Simulation summary

bare NiSi(010), in the setting Pnma, whose b is the shortest axis, surface Si atom (bonded to 4 Ni and Si, and to S of the adsorbate; 0.1 Å above the adsorbate-free surface's top heavy atom) beside reacted SOCl2 (split into OS (on Ni and Si) and 2 × Cl (on Si)), coverage 0.89 per nm² | r2SCAN+rVV10 (remark: the thin slab distorts; the surface is metastable, as it has a lower form; other products may be lower) | d_min(Si–Ni): 2.29 angstrom | Si-Ni bond length (max): 2.51 angstrom | internuclear distance of the silicon-silicon bond: 2.44 angstrom | surface–adsorbate Si–S bond length: 2.28 angstrom